DFT results

TaN(001)/m-HfO₂(001)/TaN(001) MIM structure, Ta atom (bonded to 4 N at 2.13 to 2.33 Å and 1 Ta at 3.09 Å; 2.2 Å into the electrode from the electrode's outer plane) in a stack by r2SCAN ΔSCF (remark: atoms' shifts narrowly missed their lab check; one small model of the interface; the stack has a lower, rebuilt form) => difference of the Ta 4f binding energy from that of gaseous TaF5 (the solid's counted from the Fermi level, and the gas's from the vacuum level) -12.37 eV, core-level Ta 4f binding-energy shift (relative to the mean line inside the electrode) -0.42 eV